Simulation summary

Al5P2As2Sb in Imm2 was studied in DFT (r2SCAN), where its mass density equals 3.372 g/cc, its average nearest-neighbor distance equals 2.447 Å, its cell length a equals 4.028 Å, its cell parameter along the b axis equals 4.029 Å, its unit-cell parameter c equals 28.43 Å and its mean Al-site bond distance (CN = 4) equals 2.467 Å.